DFT results

When the ligand transfer F* + HCl → Cl* + HF, which hands Cl to the added Zn atom (originally bonded to 5 F) on ZnF2(110) with one added ZnF2 unit (1.65 nm² cell) is calculated with RPBE//r2SCAN+rVV10 (remark: r2SCAN+rVV10 missed its lab check on barriers), the activation energy from the adsorbed state is 0.02 eV, the transition-state energy relative to the separated reactants is -0.30 eV and the transition-state energy relative to the adsorbed products is 0.44 eV.

When the reaction O-Fe(iPr-amd)* + H2O → O-Fe(OH)* + HiPr-amd (co-reactant's ligand exchange; following O-H* + Fe(iPr-amd)2 → O-Fe(iPr-amd)* + HiPr-amd; the grafted Fe is bonded to one O and one OH of the surface; iPr-amd = N,N'-diisopropylacetamidinato) on α-cristobalite SiO2(101) with 4.9 single silanols per nm² (1.63 nm² cell) is calculated with HSE06-D3(BJ)//r2SCAN+rVV10 (remark: r2SCAN+rVV10 missed its lab check on barriers; a higher saddle may lie on the way; a lower path may exist), the activation energy from the adsorbed state is 0.71 eV, the transition-state energy relative to the separated reactants is -0.08 eV, the energy barrier of the reverse surface reaction, from adsorbed products is 0.91 eV and the overall reaction barrier, maximum energy rise from any state to a subsequent state, including product desorption is 1.81 eV.

We ran RPBE//r2SCAN+rVV10 on the etch step (*N)SiF3 + HF(g) → *NH + SiF4(g) (HF breaking the last Si-N back bond, with a neighbouring group of the surface as the proton's relay; once the site has reacted with 2 HF; the site also has a dative bond to *NH2) on β-Si$_{3}$N$_{4}$(10$\bar{1}$0) (NH$_{2}$: 4.5 nm⁻², NH: 4.5 nm⁻²) (cell area 1.32 nm²) (remark: r2SCAN+rVV10 missed its lab check on barriers) and found that its activation energy from the adsorbed state is 1.41 eV, its transition-state energy relative to the separated reactants is 1.00 eV, its backward activation energy E$_{a}$,b (adsorbed products as reference) is 1.84 eV and its effective barrier (largest energy rise from an earlier to a later state along the pathway, including desorption) is 1.41 eV.

We ran r2SCAN+rVV10 on the reaction Si-O + HCl → Si-Cl + H-O of one molecule with one Si-O bond in amorphous Al2SiO5 (at one 1.61 Å bond picked as typical, with the attacked Si bonded to 4 O, and the leaving O to 2 Si at an angle of 144° to the bond) (remark: barely checked against measurements; a learned potential made the glass; other bonds change too; probably about 0.2 eV too low, to judge by coupled cluster on molecules; the search is unsure in glasses with a metal; includes the molecule's move from another atom, where it may react more easily) and found that its activation energy E$_{a}$ from the lowest-energy pre-reaction state at the bond is 2.77 eV.

When the reaction F* + H* → HF (ligand's removal by adsorbed hydrogen; following HF → F* + H*) on Ta(110) clean surface (1.23 nm² supercell) is calculated with RPBE//r2SCAN+rVV10 (remark: not checked against measurements), the E$_{a}$ is 2.39 eV, the energy barrier of the reverse surface reaction, from adsorbed products is 0.05 eV and the overall reaction barrier, maximum energy rise from any state to a subsequent state, including product desorption is 2.39 eV.

When the etch step (*Ge)GeHCl2 → *GeCl + GeHCl(g) (GeHCl leaving) on Ge(111) with a single hydrogen atom chemisorbed on each first-layer germanium atom (cell area 1.25 nm²) is calculated with HSE06-D3(BJ)//r2SCAN+rVV10 (remark: r2SCAN+rVV10 missed its lab check on barriers; a lower path may exist; the saddle may be that of another motion), the E$_{a}$ is 1.44 eV, the back-reaction barrier from an intermediate is 0.42 eV and the effective barrier (largest energy rise from an earlier to a later state along the pathway, including desorption) is 1.88 eV.

We ran rev-vdW-DF2//r2SCAN+rVV10 on the reaction B(CH3)3(g) → B(CH3)2* + CH3* (dissociative adsorption) at the two atoms of one dimer (bare Si and bare Si) on otherwise passivated Si(001)-(2×1):Cl surface (cell area 2.36 nm²) (remark: r2SCAN+rVV10 missed its lab check on barriers) and found that its activation energy from the adsorbed state is 0.08 eV, its transition-state energy relative to the separated reactants is -0.32 eV, its energy barrier in the reverse direction is 1.77 eV and its maximum cumulative rise in energy from any state to a later one on the reaction profile, net of any dips is 0.08 eV.

When the etch step PF3(g) → F (on 2 Zr) + PF2 (on 1 O and 1 Zr), with the surface's Zr-O parted (PF3 breaking its P-F bond) on clean (001) facet of m-ZrO$_{2}$ (1.07 nm² supercell) is calculated with rev-vdW-DF2//r2SCAN+rVV10 (remark: not checked against measurements; the surface is metastable, as it has a lower form), the activation energy from the adsorbed state is 0.08 eV, the transition-state energy relative to the separated reactants is -0.55 eV, the transition-state energy relative to the final state, E$_{TS}$ − E$_{FS}$ is 2.20 eV and the effective activation energy E$_{a}$,eff (largest uphill climb from any state to a later one) is 0.08 eV.